Calculated properties

Formula	Space group	System	Functional	Remark	Result	observed
Li2In2SiS6	Cc	-	r2SCAN+rVV10	-	computed band gap 2.59 eV	band gap 3.61 eV
Mg2TeSe	R3m	interstitial Cl	r2SCAN+rVV10	may include the filling of a band	binding energy of one added Cl atom 0.11 eV	-
Ga4GeSb2Te	I-42m	-	r2SCAN+rVV10	-	volume 27.3 Å³/atom	-
Li5SbO5	C2/m	-	r2SCAN+rVV10	-	shear modulus 73 GPa; Young's modulus 178 GPa	-
alpha-SrAl2O4	-	neutral vacancy on the Al sublattice, aluminum-rich environment	DFT (r2SCAN)	-	formation energy 12.44 eV	-
Zn2AlPN4	I-4	-	hybrid DFT (HSE06)	-	formation energy -0.76 eV/atom	-
monoclinic As2Se3	P2_1/c	-	DFT (r2SCAN)	-	electronic permittivity by r2SCAN 9.02	As2Se3 (phase not stated): electronic permittivity 8.8 (along c, 300 K)
TaV3C	Pnma	-	DFT (r2SCAN)	-	shear modulus 137 GPa; Young's modulus 346 GPa	-
SrCdGeS4	Ama2	-	hybrid DFT (HSE06)	-	computed least direct gap 3.40 eV	band gap 2.6 eV (orthorhombic)
WMo3Se8	P-6m2	-	G0W0@r2SCAN	-	computed excess of the least direct gap over the band gap by G0W0, before the exciton 0.42 eV	-
Zr9Mo4B(10-11) surface	P6_3/mmc	-	DFT (r2SCAN)	-	surface energy 2.15 J/m2	-
BaZnIn(001) surface	C2/m	-	DFT (r2SCAN)	-	work function 2.15 eV	-
Pd3Zn	Pm-3m	-	DFT (r2SCAN)	-	density 10.98 g/cm³; energy above competing phases 46 meV/atom; cohesive energy 3.75 eV/atom; states at Fermi level 1.01 per eV per atom	-
MnNi5P	P4/mmm	-	DFT (r2SCAN)	-	largest atomic moment 3.68 μB; magnetisation 0.66 T; size of the spin polarisation at Fermi level 14 %; lead of parallel spins over the best other order 14 meV per magnetic atom	-
LaRhH	Cmcm	-	DFT (r2SCAN)	-	shear modulus 30 GPa; Young's modulus 81 GPa	-
BeCdGe2As4	I-4	-	an optimally tuned hybrid with spin-orbit coupling	-	computed band gap 0.88 eV	-
Y3Al4	Immm	(001) surface	DFT (r2SCAN)	-	surface energy 0.96 J/m2	-
SnMo2O8	P2/c	-	hybrid DFT (HSE06)	-	computed band gap 4.02 eV	-
CdI2-type RhTe2(0001) surface	-	-	DFT (r2SCAN)	on (0001), next to Te	barrier to splitting gaseous H2O in r2SCAN 1.64 eV; barrier to splitting adsorbed H2O in r2SCAN 1.75 eV; transition-state energy for splitting H2O in r2SCAN 1.639 eV; energy of H2O's fragments side by side in r2SCAN 1.25 eV	-
HgReO4	P2_1/c	-	r2SCAN+rVV10	-	shear modulus 12 GPa; Young's modulus 31 GPa	-
Pt5S4	P2_1/c	-	DFT (r2SCAN)	-	formation energy -0.41 eV/atom	-
MgMn2(PO4)2	P-1	-	r2SCAN+U	-	formation energy -2.57 eV/atom	-
V6IrGe	Pm-3	-	DFT (r2SCAN)	-	net magnetic moment 0.00 μB/atom	-
AgInMo2O8	C2	-	hybrid DFT (HSE06)	-	formation energy -1.62 eV/atom	-